First-principles data

## reaction CH3C(CH2)CH2* → tmm* + H* on Al/Ru-terminated RuAl(110), tmm: trimethylenemethane
r2SCAN+rVV10//rev-vdW-DF2 results
remark: not checked against measurements; the slab's lower magnetic state isn't used
energy change of the surface reaction, each species adsorbed on its own: -0.21 eV

## H-Si(110) surface with each top Si atom singly terminated, etch step (*Si)(*SiH)2SiH + Cl2(g) → (*Si)(*SiH)SiHCl + *SiHCl (Cl2 breaking the Si-Si chain bond), 1.25 nm² cell
HSE06-D3(BJ)//r2SCAN+rVV10 results
remark: not checked against measurements
E(product) − E(separated reactants): -2.16 eV
reaction energy at the most favourable site found (product relative to separated reactants): -2.62 eV

## fluorinated (-111) facet of m-HfO2 carrying 18.3 F per square nanometre, ligand transfer F* + B(OCH3)3 → OCH3* + BF(OCH3)2, which hands OCH3 to a top Hf atom (originally bonded to 5 F and 3 O), 1.31 nm² cell
r2SCAN+rVV10 results
remark: not checked against measurements; other bonds change too; the starting site has a lower form; the surface is metastable, as it has a lower form
ΔE from separated reactants to adsorbed products, prior to desorption: -0.53 eV

## vitreous InGaZnO4, reaction Zn-O + H2 → Zn-H + H-O of one molecule with one Zn-O bond, at one 1.99 Å bond picked as typical, with the attacked Zn bonded to 4 O, and the leaving O to 3 Zn and 1 In at angles of 107°, 108° and 126° to the bond
r2SCAN+rVV10 results
remark: this method missed its lab check on reaction energies; a learned potential made the glass; other bonds change too; the search is unsure in glasses with a metal; reducing the cations instead may be far more favourable
ΔE_rxn (vs. free molecule + empty glass, negative = favourable): 1.26 eV

## the reaction HCOOH* → CHOH* + O* on Rh(111) precovered with 1.3 acac per nm², 1.57 nm² cell, acac: acetylacetonate
r2SCAN+rVV10//rev-vdW-DF2 results
remark: not checked against measurements; the slab's lower magnetic state isn't used
energy change of the surface reaction, each species adsorbed on its own: -0.06 eV

## H-transfer step from adsorbed CHCF to the Ir(100) surface, CHCF* → CCF* + H*
RPBE//rev-vdW-DF2 results
remark: not checked against measurements
energy change of the surface reaction, each species adsorbed on its own: 0.50 eV

## bare tetragonal W2N(001), of the β-Mo2N type, etch step *NH + HCl(g) → Cl (on 2 W) + *NH-H (HCl splitting its H-Cl bond; once the site has reacted with 1 HCl), 1.46 nm² cell
r2SCAN+rVV10 results
remark: not checked against measurements; the product is barely a minimum; the reference surface relaxed to a lower form; the surface is metastable, as it has a lower form
E(product) − E(separated reactants): -1.28 eV

## elementary step Mo(N(CH3)2)3(NH3)* → Mo(N(CH3)2)3(NH2)* + H* on the Mo/N-terminated β-Mo2N(001) surface
RPBE//rev-vdW-DF2 results
remark: this method puts whole depositions too far uphill
energy change of the surface reaction, each species adsorbed on its own: -1.02 eV